1. a-InGaZnO₄ at a low density of 5.53 g/cm³, In atom (with a share of the trapped electrons; neighbours O at 2.13, 2.14 and 2.53 Å; nearest metal Ga at 2.77 Å; 3.12 Å from the defect) at interstitial H (charge -1; as a hydroxyl; nearest metals Ga at 2.4 Å, Zn at 2.5 Å, In at 3.1 Å, Ga at 3.4 Å and Zn at 3.6 Å): r2SCAN ΔSCF (remark: not checked against measurements; a learned potential made the glass; metals trap two of the electrons, and in HSE06 such forms are almost never as stable as charge +1; includes a lasting rearrangement of the glass; without the cell's charged background, about 0.2 eV higher per unit of positive charge) XPS chemical shift ΔEb of the In 3d level relative to its mean in the defect-free film -0.14 eV